AlIn3P3Sb (Pm) by PBE0 → calculated direct gap Eg,dir 1.539 eV
NaAg3HfS4 (P-43m, #215), +3.38% shear, axes [001] and [110] by DFT-LDA → calculated direct gap Eg,dir 1.577 eV